Calculated properties

BeZrO2S in C2221 by PBE => shear modulus 97 GPa, Young's modulus 246 GPa
Nd$_{3}$CoNi$_{2}$Ga$_{3}$ in P-62m by PBE => shear modulus 19.9 GPa, Young's modulus 55 GPa
SmRu2Si2 in I4/mmm by r2SCAN => shear modulus 88 GPa, Young's modulus 221 GPa
CoAlO3 in R3c by r2SCAN => shear modulus 166 GPa, Young's modulus 411 GPa
SrHBr in P4/nmm by r2SCAN => shear modulus 22 GPa, Young's modulus 55 GPa
NaZnGe in P6$_{3}$/mmc by r2SCAN => shear modulus 27 GPa, Young's modulus 64 GPa
NaU$_{3}$O$_{8}$ in R-3 by r2SCAN+U => shear modulus 44 GPa, Young's modulus 118 GPa
Ta4Al3 in P6/mmm by r2SCAN => shear modulus 97 GPa, Young's modulus 248 GPa
Ba$_{2}$Pd$_{4}$Ag$_{3}$In$_{3}$ in Pmm2 by r2SCAN => shear modulus 24 GPa, Young's modulus 65 GPa
gersdorffite (NiAsS) in P2$_{1}$3 by PBE => shear modulus 60 GPa, Young's modulus 152 GPa
BiO$_{2}$ in C2/c by PBE => shear modulus 39 GPa, Young's modulus 99 GPa
CsAgBr2 in Cmcm by r2SCAN => shear modulus 7 GPa, Young's modulus 19 GPa
Ta3Ni3BeB2 in P-62m by r2SCAN => shear modulus 143 GPa, Young's modulus 362 GPa
WTc4N3 in P-6m2 by r2SCAN => shear modulus 168.2 GPa, Young's modulus 437 GPa
UO$_{3}$ in Cmmm by r2SCAN+rVV10 => shear modulus 34 GPa, Young's modulus 90 GPa
Tl$_{2}$Ag$_{2}$TeS in P2$_{1}$/m by r2SCAN+rVV10 => shear modulus 13 GPa, Young's modulus 36 GPa
Ca$_{2}$VSbO$_{6}$ in P2$_{1}$, no spin by r2SCAN => shear modulus 19 GPa, Young's modulus 51 GPa
Mg4Ag7Ga5 in P-43m by PBE => shear modulus 11 GPa, Young's modulus 30 GPa
K2Zr(BO3)2 in R-3m by r2SCAN+rVV10 => shear modulus 40 GPa, Young's modulus 103 GPa
ScAgSn in F-43m by r2SCAN => shear modulus 25 GPa, Young's modulus 67 GPa
ferroelectric LiTaO3 in R3c by r2SCAN => shear modulus 93 GPa, Young's modulus 226 GPa; vs expt.: shear modulus 92.02 GPa (trigonal, 298 K, Hill average of measured adiabatic single-crystal elastic constants), Young's modulus 200 GPa (approximate value)
TaMoN in P4/nmm by r2SCAN => shear modulus 183 GPa, Young's modulus 462 GPa
CsHg$_{4}$P$_{3}$ in P4/mmm by r2SCAN+rVV10 => shear modulus 9.1 GPa, Young's modulus 25 GPa
RbAgPd$_{2}$O$_{4}$ in I4/mmm by r2SCAN => shear modulus 29 GPa, Young's modulus 79 GPa